Task: estimate the DFT (PBE) result for A-La$_2$O$_3$ (uniaxially strained by +2% along [0001]).
Answer: mean transverse strain -0.478 %

Task: estimate the DFT (PBE) result for LaLuAl$_2$O$_6$ (space group I$\bar{4}$2m) (uniaxially strained by -1% along [110]).
Answer: mean transverse strain 0.265 %

Q: What does DFT (PBE) give for LaYO3 (space group P3m1) (-2.25% uniaxial strain along [1-100])?
A: The mean transverse strain is 1.209 %.

Q: What does DFT (PBE) give for Na$_2$AgSn (space group P6$_3$/mmc) (uniaxially strained by +0.75% along [0001])?
A: The mean transverse strain is -0.088 %.